Calculated properties

| Formula | Symmetry | Case | Functional | Refractive index at 589 nm including excitonic effects | measured |
|---|---|---|---|---|---|
| Al$_2$SnO$_5$ | Cmcm | keeping the Al$_2$TiO$_5$ lattice | HSE06+BSE | 1.861 | - |
| GaAsO$_4$ (gallium(III) arsenate) | Cmmm | keeping the AlAsO$_4$ lattice | HSE06+BSE | 1.989 | - |
| CsCl-type burnt lime | - | - | HSE06+BSE | 2.215 | CaO (Fm-3m): refractive index 1.83 (at 589.3 nm, 293 K) |
| MgZnO$_2$ | Pmmn | (100) in-plane biaxial strain of +0.75% | HSE06+BSE | 1.978 | - |
| AlN | P42/mnm | - | HSE06+BSE | 2.155 | AlN (wurtzite, P63mc): refractive index 2.1 (at 555 nm, 300 K) |
| stishovite (silicon(IV) oxide) | P4$_2$/mnm | uniaxial strain ∥ [100]: -3%, transverse dimensions constant | HSE06+BSE | 1.843 | unstrained SiO2 (stishovite, P42/mnm): refractive index 1.81 (single value) |
| AlB$_2$N$_3$ | Cm | - | HSE06+BSE | 2.331 | - |
| hexagonal CsMgBr3 (cesium magnesium bromide) | P63/mmc | on the lattice of CsMgCl3 | HSE06+BSE | 2.016 | - |
| SrCdSn2O6 | R3 | - | HSE06+BSE | 2.095 | - |
| CaY$_2$SnO$_6$ | R3 | (10-10) in-plane biaxial strain of +1.5% | G0W0+BSE | 2.048 | - |
| Mg$_4$SiGeO$_8$ | F-43m | - | HSE06+BSE | 1.788 | - |
| BeZnSe$_2$ | R3m | +3% [0001] uniaxial strain | HSE06+BSE | 2.751 | - |
| RbTaO$_3$ (rubidium tantalate) | Cmmm | - | HSE06+BSE | 2.270 | - |
| CsRbAl2S4 | C2 | -3% uniaxial strain along [010] | HSE06+BSE | 2.065 | - |
| Mg$_3$ZnO$_4$ | Pmmm | -3% [010] uniaxial strain | HSE06+BSE | 1.905 | - |
| 4H-zinc monosulfide | - | - | HSE06+BSE | 2.615 | ZnS (phase not stated): refractive index 2.356 (298 K) |
| GaAlN$_2$ | P4/nmm | applied [110]–[001] shear of +1.5% | HSE06+BSE | 2.482 | - |
| Cd$_2$InAl$_3$O$_8$ | R-3m | keeping the Zn$_2$InAl$_3$O$_8$ lattice | G0W0+BSE | 1.873 | - |
| CsTaO3 | Cmmm | - | HSE06+BSE | 2.360 | - |
| Ba2SrCaS4 | Cmmm | - | G0W0+BSE | 2.237 | - |
| MgCdS$_2$ | R3m | +0.5% [0001] uniaxial strain | G0W0+BSE | 2.324 | - |
| K$_2$CdSnS$_4$ | I-42m | - | HSE06+BSE | 2.474 | - |
| alpha-PbO2-type SnO2 | Pbcn | - | HSE06+BSE | 2.135 | SnO2 (rutile, P42/mnm): refractive index 2 (approximate) |
| BeSe (beryllium selenide) | P4/nmm | - | HSE06+BSE | 2.531 | - |
| LaScIn2O6 | R-3 | - | HSE06+BSE | 2.053 | - |
| Ca2MgS3 | Immm | - | G0W0+BSE | 2.263 | - |
| Mg$_3$ZnSe$_4$ | Amm2 | (010) in-plane biaxial strain of +1% | HSE06+BSE | 2.474 | - |
| GaAlO$_3$ | R3m | under an applied pressure of 0.5 GPa | HSE06+BSE | 1.958 | - |
| polar orthorhombic zirconium(IV) oxide | - | applied [001]–[010] shear of +1.2% | HSE06+BSE | 2.345 | unstrained ZrO2 (phase not stated): refractive index 2.19 |
| CdIn2SiO6 | R3 | - | HSE06+BSE | 2.123 | - |
| LaAuO$_2$ | P6$_3$/mmc | - | HSE06+BSE | 2.385 | - |
| Na$_2$TlInBr$_4$ | P2/m | +3% [100] uniaxial strain | HSE06+BSE | 2.300 | - |